DFT results

rev-vdW-DF2//r2SCAN+rVV10 run on amorphous SiO2 with 4.1 OH per nm², reaction O-H* + Hf(NMe2)4 → O-Hf(NMe2)3* + HNMe2 (Hf(NMe2)4 = tetrakis(dimethylamido)hafnium) at a full inhibitor layer of butylphosphonic acid (bound by BuPO3H2 + OH* → PC4H10O3* + H2O; 3.4 per nm²), 1.45 nm² cell (remark: not checked against measurements; from a constrained structure, not a true saddle; one patch of a glass that a learned potential made; the slab has a lower form) finished: apparent barrier (transition state vs. separated reactants) = 4.22 eV, surface reaction barrier starting from the adsorbed state = 4.93 eV
r2SCAN+rVV10 run on amorphous Al₂O₃ with 7.2 OH/nm², reaction O-H* + Ru(C6H6)(chd) → O-Ru(chd)(C6H6·H)* (Ru(C6H6)(chd) = (benzene)(1,3-cyclohexadiene)ruthenium), A = 1.11 nm² per cell (remark: this method missed its lab check on barriers; a lower path may exist; one patch of a glass that a learned potential made; the slab has a lower form) finished: apparent barrier (transition state vs. separated reactants) = 0.99 eV
optB88-vdW//r2SCAN+rVV10 run on clean Ru(0001), reaction HfCpCl3 → Hf(C5H5)Cl2* + Cl* (HfCpCl3 = trichloro(cyclopentadienyl)hafnium) at a full inhibitor layer of butanethiol (bound by BuSH → C4H9S* + ½ H2; 5.7 per nm²), less one molecule per cell,, A = 1.57 nm² per cell (remark: not checked against measurements; the inhibitors move aside, over an unknown barrier; the top may be a constrained point on the way into the layer) finished: apparent barrier (transition state vs. separated reactants) = 0.31 eV, TS energy on the inhibited surface relative to that on the uninhibited surface, each at its best site = 2.59 eV
r2SCAN on r2SCAN+rVV10 geometries run on glassy Si₃N₄, reaction Si-N + NH3 → Si-NH2 + H-N of one molecule with one Si-N bond, 3-bond average, typical sites (remark: barely checked against measurements; a learned potential made the glass; probably about 0.2 eV too low, to judge by coupled cluster on molecules; many such bonds gave no path; at some sites the attacked bond doesn't fully break; at some sites a higher saddle may lie on the way) finished: TS energy (relative to the isolated molecule and bare glass) = 3.01 eV
PBE0-D3(BJ) on r2SCAN+rVV10 geometries run on hydrogenated amorphous silicon carbonitride (SiCN:H) with 39% H (modelled as Si36N22C28H54), reaction Si-C + H2 → Si-H + H-C of one molecule with one Si-C bond, lowest found in a search over such bonds (remark: barely checked against measurements; the glass is a bond-switching model; probably about 0.2 eV too low, to judge by coupled cluster on molecules) finished: TS energy (relative to the isolated molecule and bare glass) = 1.72 eV
optB88-vdW//r2SCAN+rVV10 run on bare W(110), reaction [CH2O]* + Mo(cht)(CO)3 → [CH2O]Mo(cht)(CO)2* + CO (Mo(cht)(CO)3 = tricarbonyl(cycloheptatriene)molybdenum) at a full inhibitor layer of trimethoxy(propyl)silane (bound by Si(nPr)(OMe)3 → SiC5H13O2* + CH2O* + ½ H2; 2.0 per nm²), 1.48 nm² cell (remark: not checked against measurements; from a constrained structure, not a true saddle; the constraint may raise the top) finished: apparent barrier (transition state vs. separated reactants) = 1.29 eV, surface reaction barrier starting from the adsorbed state = 2.37 eV
optB88-vdW//r2SCAN+rVV10 run on amorphous HfO₂ with 6.7 OH/nm², reaction O-H* + Hf(NMe2)4 → O-Hf(NMe2)3* + HNMe2 (Hf(NMe2)4 = tetrakis(dimethylamido)hafnium) at a full inhibitor layer of benzenethiol (bound by PhSH + OH* → C6H5S* + H2O; 4.2 per nm²), less one molecule per cell,, A = 1.19 nm² per cell (remark: not checked against measurements; a surface atom is drawn up, over an unknown barrier; from a constrained structure, not a true saddle; one patch of a glass that a learned potential made) finished: apparent barrier (transition state vs. separated reactants) = 0.40 eV, surface reaction barrier starting from the adsorbed state = 1.55 eV, TS energy on the inhibited surface relative to that on the uninhibited surface, each at its best site = 2.41 eV
optB88-vdW//r2SCAN+rVV10 run on pristine TiN(100), reaction MoF6 → MoF6* (between the inhibitors) at a full inhibitor layer of butanal (bound by butanal → C4H7O* + ½ H2; 5.6 per nm²), A = 1.78 nm² per cell (remark: not checked against measurements; the top may be a constrained point on the way into the layer) finished: apparent barrier (transition state vs. separated reactants) = -0.68 eV
r2SCAN+rVV10 run on clean Cu(111), reaction Ru(EtCp)2 → C14H17Ru* + H* (by C-H scission; Ru(EtCp)2 = bis(ethylcyclopentadienyl)ruthenium) at a full inhibitor layer of aniline (bound by aniline → C6H6N* + ½ H2; 5.4 per nm²), less one molecule per cell,, A = 1.48 nm² per cell (remark: not checked against measurements) finished: apparent barrier (transition state vs. separated reactants) = 1.58 eV, surface reaction barrier starting from the adsorbed state = 2.25 eV, TS energy on the inhibited surface relative to that on the uninhibited surface, each at its best site = 1.62 eV, ΔE_rxn (separated reactants → adsorbed products) = 1.15 eV
r2SCAN+rVV10 run on clean Mo(110), reaction [O]* + MoCl5 → Cl* + [O]MoCl4* at a full inhibitor layer of pivalic acid (bound by tBuCOOH → C5H9O* + O* + ½ H2; 2.6 per nm²), A = 1.54 nm² per cell (remark: not checked against measurements; from a constrained structure, not a true saddle; the top may be a constrained point on the way into the layer) finished: apparent barrier (transition state vs. separated reactants) = -0.94 eV